DFT results

formula & space group & case & theory & remark & result \\
\hline
Sc3PdNi2 & P4/mmm & (110) surface, 6.7 Å film & r2SCAN meta-GGA & - & mean nearest-neighbor separation 2.650 Å; height difference between the highest and lowest nuclei in the film 4.584 Å; smallest interatomic separation 2.507 Å \\
orthorhombic Sc3Si & #62 & (0 0 1) face, film thickness 8.4 Å & r2SCAN meta-GGA & - & mean nearest-neighbor separation 2.745 Å; height difference between the highest and lowest nuclei in the film 7.210 Å; smallest interatomic separation 2.686 Å \\
monoclinic Mg2ZrO4 & #12 & (0 1 0) face, film thickness 8.3 Å & HSE06 hybrid DFT & - & mean nearest-neighbor separation 1.941 Å; height difference between the highest and lowest nuclei in the film 6.953 Å; smallest interatomic separation 1.878 Å \\
orthorhombic BaEr2NiO5 & #71 & (1 0 0) face, film thickness 5.5 Å & GGA-PBEsol & doubtful & mean nearest-neighbor separation 2.158 Å; height difference between the highest and lowest nuclei in the film 4.251 Å; smallest interatomic separation 1.855 Å \\
ScVB4 & - & (11-20) slab, thickness ~8 Å, Y replacing the outermost Sc atoms & GGA-PBEsol & - & mean nearest-neighbor separation 1.945 Å; out-of-plane distance between the outermost atoms 6.804 Å; distance from a substituent to the closest unsubstituted atom of the slab 2.706 Å \\
rhombohedral SmTlS2 & #166 & (11-20) face, film thickness 6.1 Å & GGA-PBEsol & - & mean nearest-neighbor separation 2.802 Å; height difference between the highest and lowest nuclei in the film 4.038 Å; smallest interatomic separation 2.714 Å \\
orthorhombic MgNiO3 & #62 & (1 0 0) face, film thickness 10.2 Å & r2SCAN meta-GGA & - & mean nearest-neighbor separation 1.858 Å; height difference between the highest and lowest nuclei in the film 9.336 Å; smallest interatomic separation 1.745 Å \\
orthorhombic Sc3GeS2 & #71 & (0 0 1) face, film thickness 22.3 Å & r2SCAN meta-GGA & - & mean nearest-neighbor separation 2.630 Å; height difference between the highest and lowest nuclei in the film 20.81 Å; smallest interatomic separation 2.549 Å \\
monoclinic Sc2Zr2O7 & #12 & (0 1 0) face, film thickness 8.9 Å & HSE06 hybrid DFT & - & mean nearest-neighbor separation 1.974 Å; height difference between the highest and lowest nuclei in the film 8.003 Å; smallest interatomic separation 1.933 Å \\
tetragonal Zr5VRu4 & #123 & (1 1 0) face, film thickness 9.1 Å & GGA-PBEsol & doubtful & mean nearest-neighbor separation 2.694 Å; height difference between the highest and lowest nuclei in the film 6.972 Å; smallest interatomic separation 2.626 Å \\
tetragonal WPd4 & #87 & (0 0 1) face, film thickness 5.7 Å & r2SCAN meta-GGA & - & mean nearest-neighbor separation 2.602 Å; height difference between the highest and lowest nuclei in the film 3.965 Å; smallest interatomic separation 2.531 Å \\
IrSn2 & - & (311) slab, thickness ~8 Å, Pb replacing the outermost Sn atoms & GGA-PBEsol & - & mean nearest-neighbor separation 2.663 Å; out-of-plane distance between the outermost atoms 7.066 Å; distance from a substituent to the closest unsubstituted atom of the slab 2.754 Å \\
tetragonal Hf2ZrNbN4 & #119 & (1 0 0) face, film thickness 9.0 Å & r2SCAN meta-GGA & - & mean nearest-neighbor separation 2.207 Å; height difference between the highest and lowest nuclei in the film 7.218 Å; smallest interatomic separation 2.164 Å \\
trigonal AuAg4In & #156 & (11-20) face, film thickness 4.4 Å & r2SCAN meta-GGA & - & mean nearest-neighbor separation 2.800 Å; height difference between the highest and lowest nuclei in the film 3.699 Å; smallest interatomic separation 2.743 Å \\
MgMnRhPt & F-43m & (110) surface, 8.6 Å film & GGA-PBEsol & - & mean nearest-neighbor separation 2.599 Å; height difference between the highest and lowest nuclei in the film 7.091 Å; smallest interatomic separation 2.556 Å \\
tetragonal Ca3MgIn4 & #123 & (1 1 0) face, film thickness 5.3 Å & r2SCAN meta-GGA & - & mean nearest-neighbor separation 3.211 Å; smallest interatomic separation 3.087 Å \\
Zr3Te & - & (110) film, about 10 Å thick, with S for the outermost Te & GGA-PBEsol & - & mean nearest-neighbor separation 2.886 Å; out-of-plane distance between the outermost atoms 7.574 Å; distance from a substituent to the closest unsubstituted atom of the slab 2.771 Å \\
tetragonal Pd2Au2Bi & #127 & (1 0 0) face, film thickness 3.6 Å & r2SCAN meta-GGA & - & mean nearest-neighbor separation 2.755 Å; height difference between the highest and lowest nuclei in the film 2.184 Å; smallest interatomic separation 2.693 Å \\
monoclinic SnGeS3 & #14 & 2D slab, number of layers: 1 & r²SCAN+rVV10 & - & mean nearest-neighbor separation 2.289 Å; out-of-plane distance between the outermost atoms 7.309 Å; cell length a 6.797 Å; lattice parameter b 10.43 Å \\
orthorhombic Sr2BeP2 & #36 & (1 0 0) face, film thickness 7.9 Å & r2SCAN meta-GGA & - & mean nearest-neighbor separation 2.384 Å; height difference between the highest and lowest nuclei in the film 6.502 Å; smallest interatomic separation 1.912 Å \\
trigonal CrWCN & #156 & (11-20) face, film thickness 5.6 Å & GGA-PBEsol & - & mean nearest-neighbor separation 1.963 Å; height difference between the highest and lowest nuclei in the film 4.060 Å; smallest interatomic separation 1.889 Å \\
monoclinic La2PtSi2 & #12 & (0 1 0) face, film thickness 4.3 Å & GGA-PBEsol & - & mean nearest-neighbor separation 2.563 Å; height difference between the highest and lowest nuclei in the film 3.686 Å; smallest interatomic separation 2.320 Å \\
tetragonal CoNi2Cu & #123 & (1 1 0) face, film thickness 7.0 Å & GGA-PBEsol & - & mean nearest-neighbor separation 2.391 Å; height difference between the highest and lowest nuclei in the film 5.286 Å; smallest interatomic separation 2.366 Å \\
Pd2Ni6N & - & (111) slab, thickness t ≈ 8 Å (ordered-cell indices), Cu substitution at the outermost Ni sites & GGA-PBEsol & - & mean nearest-neighbor separation 2.042 Å; out-of-plane distance between the outermost atoms 6.451 Å; distance from a substituent to the closest unsubstituted atom of the slab 1.960 Å \\
hexagonal ZrPtGe & #186 & (11-20) face, film thickness 8.6 Å & r2SCAN meta-GGA & - & mean nearest-neighbor separation 2.597 Å; height difference between the highest and lowest nuclei in the film 6.887 Å; smallest interatomic separation 2.445 Å \\
monoclinic Nb4VC5 & #12 & (1 1 0) face, film thickness 5.9 Å & r2SCAN meta-GGA & - & mean nearest-neighbor separation 2.017 Å; height difference between the highest and lowest nuclei in the film 4.958 Å; smallest interatomic separation 1.861 Å \\
VTlF2 & - & (11-20) film, about 10 Å thick (on the ordered crystal's own axes), with Ga for the outermost Tl & GGA-PBEsol & - & mean nearest-neighbor separation 2.214 Å; out-of-plane distance between the outermost atoms 8.036 Å; distance from a substituent to the closest unsubstituted atom of the slab 2.794 Å \\
hexagonal V4ZnAlC2 & #187 & (11-20) face, film thickness 4.3 Å & r2SCAN meta-GGA & - & mean nearest-neighbor separation 2.102 Å; height difference between the highest and lowest nuclei in the film 2.935 Å; smallest interatomic separation 1.929 Å \\
orthorhombic W5Ag & #65 & (1 0 0) face, film thickness 9.1 Å & r2SCAN meta-GGA & - & mean nearest-neighbor separation 2.625 Å; height difference between the highest and lowest nuclei in the film 7.661 Å; smallest interatomic separation 2.550 Å \\
trigonal Sc3As2S & #164 & (10-10) face, film thickness 13.1 Å & r2SCAN meta-GGA & - & mean nearest-neighbor separation 2.608 Å; height difference between the highest and lowest nuclei in the film 12.24 Å; smallest interatomic separation 2.499 Å \\
LiZnCl3 & Cmc21 & sheet, 3 layers & r²SCAN+D3(BJ) & - & mean nearest-neighbor separation 2.290 Å; out-of-plane distance between the outermost atoms 26.65 Å; mean interlayer distance 9.590 Å \\
Y2ZnIn & - & (110) slab, thickness ~8 Å, Ga replacing the outermost In atoms & GGA-PBEsol & - & mean nearest-neighbor separation 3.045 Å; out-of-plane distance between the outermost atoms 4.987 Å; distance from a substituent to the closest unsubstituted atom of the slab 3.053 Å \\